Calculated properties

| compound | symmetry | system | method | result |
|---|---|---|---|---|
| La5Te7 | C2/m | - | r2SCAN | contrast of the reflectance between polarisations at 633 nm 3 points; mean ε2 of the transitions between bands from 800 to 2500 nm 2.7; mean absorption of a small sphere in water from 700 to 1350 nm 2.06 μm² per μm³; mean absorption of a small sphere in water from 400 to 700 nm 4.5 μm² per μm³ |
| MoNbS₄ | P-6m2 | - | r2SCAN | contrast of the reflectance between polarisations at 633 nm 11 points |
| MoTaSe₄ | P-6m2 | - | r2SCAN | contrast of the reflectance between polarisations at 633 nm 8 points |
| ordered Zr₀.₁₂₅Ti₀.₈₇₅N | Fm-3m | - | r2SCAN | contrast of the reflectance between polarisations at 633 nm 0 points; mean ε2 of the transitions between bands from 800 to 2500 nm 8.1; mean absorption of a small sphere in water from 700 to 1350 nm 1.39 μm² per μm³; mean absorption of a small sphere in water from 400 to 700 nm 46.4 μm² per μm³ |
| Ta₂Sr₃O₇ | I4/mmm | - | r2SCAN | contrast of the reflectance between polarisations at 633 nm 43 points; redness a* less yellowness b* -22.5 |
| La₅Se₇ | C2/m | - | r2SCAN | contrast of the reflectance between polarisations at 633 nm 2 points |
| Li5Ni3N3 | P-62m | - | r2SCAN | contrast of the reflectance between polarisations at 633 nm 63 points; mean ε2 of the transitions between bands from 800 to 2500 nm 3.1; mean absorption of a small sphere in water from 700 to 1350 nm 4.5 μm² per μm³; mean absorption of a small sphere in water from 400 to 700 nm 17.4 μm² per μm³ |
| ZrSc₂N₃ | C2/m | - | r2SCAN | contrast of the reflectance between polarisations at 633 nm 8 points; mean ε2 of the transitions between bands from 800 to 2500 nm 0.3; mean absorption of a small sphere in water from 700 to 1350 nm 33.8 μm² per μm³; mean absorption of a small sphere in water from 400 to 700 nm 11.2 μm² per μm³ |
| Ta₄N₅ | I4/m | - | r²SCAN+rVV10 | contrast of the reflectance between polarisations at 633 nm 15 points |
| stage-1 LiC₆ | - | wavelength: 633, thickness: 10 | r2SCAN | contrast of the reflectance between polarisations at 633 nm 95 points |
| Cu4MnTe4 | I-42m | - | r2SCAN | contrast of the reflectance between polarisations at 633 nm 1 points; mean ε2 of the transitions between bands from 800 to 2500 nm 9.6; mean absorption of a small sphere in water from 700 to 1350 nm 20.2 μm² per μm³; mean absorption of a small sphere in water from 400 to 700 nm 11.7 μm² per μm³ |
| Sr2Y3Te6 | C2/m | - | r²SCAN+rVV10 | contrast of the reflectance between polarisations at 633 nm 0 points; mean ε2 of the transitions between bands from 800 to 2500 nm 0.0; mean absorption of a small sphere in water from 700 to 1350 nm 1.85 μm² per μm³; mean absorption of a small sphere in water from 400 to 700 nm 4.8 μm² per μm³ |